Computed values

PET-OMAD-S (machine-learned potential) gives Cs2AgBiI4Br2 in I4/mmm (remark: doubtful: the cell and its end members may not have kept one structure) an alloy formation enthalpy from the Fm-3m parent compounds Cs2AgBiBr6 and Cs2AgBiI6 of 3.833 meV atom⁻¹.